Calculations on the intermediate in aqueous HF2⁻ etching of the Si-O bond of the organosilicate low-k model cluster Si(CH3)(OH)2-OSiH3 (no further explicit waters, etchant at 1 mol/L, associative path; at this point: adduct) with ωB97M-V/SMD//B3LYP-D4 yield a Wiberg bond index of the Si–O bond to the leaving group of 0.66, an IAO atomic charge at the Si centre of 1.82 e, a q_IAO(leaving O) of -1.03 e and a Si-F WBO (newly formed bond) of 0.44.
With ωB97M-V/SMD//B3LYP-D4, we obtain for the first transition state in the aqueous cleavage of the Si-O bond of Si(OH)3-OGe(OH)3 (a cluster model of SiGe's oxide) by H3PO4 with H3O⁺ (3 further explicit waters, etchant at 1 mol/L, its parts already together, associative path; at this point: Si-O forms) a Wiberg bond index of the Si–O bond to the leaving group of 0.70, an IAO atomic charge at the Si centre of 1.89 e, a q_IAO(leaving O) of -0.97 e and a bond order (Wiberg) of the nascent Si–O bond of 0.25.
With ωB97M-V/SMD//B3LYP-D4, we obtain for the second TS in the aqueous Si-O bond-breaking reaction between H3PO4 and the Si(OSiH3)(OH)2-OSiH3 cluster model of SiO2 (1 further explicit water, etchant at 1 mol/L, associative path; at this point: H transfer) a Wiberg bond index of the Si–O bond to the leaving group of 0.45, an IAO atomic charge at the Si centre of 1.87 e and a q_IAO(leaving O) of -0.93 e.
Calculations on the first intermediate in the aqueous cleavage of the Si-O bond of Si(OH)2-O in the ring Si(OH)2O(SiH2O)3 (a cluster model of SiO2) by HF with HCl (3 further explicit waters, etchant at 1 mol/L, its parts already together, associative path; at this point: adduct) with ωB97M-V/SMD//B3LYP-D4 yield a Wiberg bond index of the Si–O bond to the leaving group of 0.69, an IAO atomic charge at the Si centre of 1.92 e, a q_IAO(leaving O) of -1.02 e and a Si-F WBO (newly formed bond) of 0.49.
Calculations on the third transition state in the aqueous cleavage of the Si-O bond of SiF3-OSi(OH)3 (a cluster model of SiO2) by water (no further explicit waters, etchant at 1 mol/L, associative path; at this point: Si-O breaks) with ωB97M-V/SMD//B3LYP-D4 yield a Wiberg bond index of the Si–O bond to the leaving group of 0.22, an IAO atomic charge at the Si centre of 2.08 e and a q_IAO(leaving O) of -0.85 e.
With ωB97M-V/SMD//B3LYP-D4, we obtain for the first transition state in the aqueous cleavage of the Si-O bond of Si(OH)3-OPO(OH)2 (a cluster model of phosphosilicate glass) by F⁻ with NH4⁺ (3 further explicit waters, etchant at 1 mol/L, its parts already together, associative path; at this point: Si-F forms) a Wiberg bond index of the Si–O bond to the leaving group of 0.64, an IAO atomic charge at the Si centre of 1.93 e, a q_IAO(leaving O) of -0.97 e and a bond order (Wiberg) of the nascent Si–F bond of 0.21.
Calculations on the first transition state for Si-O bond cleavage by F⁻ in the SiO2 cluster model Si(OH)3-OSi(OH)2F in water (3 further explicit waters, etchant at 1 mol/L, associative path; at this point: Si-F forms) with ωB97M-V/SMD//B3LYP-D4 yield a Wiberg bond index of the Si–O bond to the leaving group of 0.64, an IAO atomic charge at the Si centre of 1.92 e, a q_IAO(leaving O) of -1.03 e and a bond order (Wiberg) of the nascent Si–F bond of 0.20.
With ωB97M-V/SMD//B3LYP-D4, we obtain for the second transition state in the aqueous cleavage of the Si-O bond of SiF-O at a corner of the cube Si8O12, whose other corners bear H (a cluster model of SiO2) by HF2⁻ (3 further explicit waters, etchant at 1 mol/L, associative path; at this point: Si-F forms and H transfer) a Wiberg bond index of the Si–O bond to the leaving group of 0.54, an IAO atomic charge at the Si centre of 1.93 e, a q_IAO(leaving O) of -1.00 e and a bond order (Wiberg) of the nascent Si–F bond of 0.20.